Calculated properties

When Ru5Pt (P-62m) is calculated with r²SCAN, the absorption of a small sphere in water (400 to 700 nm) is 5.8 μm²/μm³ and the absorption of a small sphere in water (700 to 1350 nm) is 2.3 μm²/μm³.
We ran r²SCAN on Hf4CN2 (C2/m) and found that its absorption of a small sphere in water (400 to 700 nm) is 17 μm²/μm³ and its absorption of a small sphere in water (700 to 1350 nm) is 6.7 μm²/μm³.
We ran r²SCAN on AgAl (P4/nmm) and found that its absorption of a small sphere in water (400 to 700 nm) is 9.3 μm²/μm³ and its absorption of a small sphere in water (700 to 1350 nm) is 3.6 μm²/μm³.
We ran r²SCAN on La2YMg5 (I4/mmm) and found that its absorption of a small sphere in water (400 to 700 nm) is 20 μm²/μm³ and its absorption of a small sphere in water (700 to 1350 nm) is 5.3 μm²/μm³.
When PrMgRh (Pnma) is calculated with r²SCAN, the absorption of a small sphere in water (400 to 700 nm) is 13 μm²/μm³ and the absorption of a small sphere in water (700 to 1350 nm) is 5.8 μm²/μm³.
We ran r²SCAN on Sc3Hf3TiN8 (R-3m) and found that its absorption of a small sphere in water (400 to 700 nm) is 5.6 μm²/μm³ and its absorption of a small sphere in water (700 to 1350 nm) is 18 μm²/μm³.
When Mg2Cu2Ga3 (C2/m) is calculated with r²SCAN, the absorption of a small sphere in water (400 to 700 nm) is 11 μm²/μm³ and the absorption of a small sphere in water (700 to 1350 nm) is 3.5 μm²/μm³.
When Ca2Cu3 (Cmce) is calculated with r²SCAN, the absorption of a small sphere in water (400 to 700 nm) is 32 μm²/μm³ and the absorption of a small sphere in water (700 to 1350 nm) is 4.7 μm²/μm³.
When Mg4Ga2Sn3 (P-1) is calculated with r²SCAN, the absorption of a small sphere in water (400 to 700 nm) is 11 μm²/μm³ and the absorption of a small sphere in water (700 to 1350 nm) is 3.6 μm²/μm³.
We ran r²SCAN on MoRu4Al3 (P4/mmm) and found that its absorption of a small sphere in water (400 to 700 nm) is 7.8 μm²/μm³ and its absorption of a small sphere in water (700 to 1350 nm) is 3.7 μm²/μm³.
We ran r²SCAN on LaNi2AsP (P4/nmm) and found that its absorption of a small sphere in water (400 to 700 nm) is 16 μm²/μm³ and its absorption of a small sphere in water (700 to 1350 nm) is 7.9 μm²/μm³.
We ran r²SCAN on TaFe4Pt (F-43m) and found that its absorption of a small sphere in water (400 to 700 nm) is 13 μm²/μm³ and its absorption of a small sphere in water (700 to 1350 nm) is 3.8 μm²/μm³.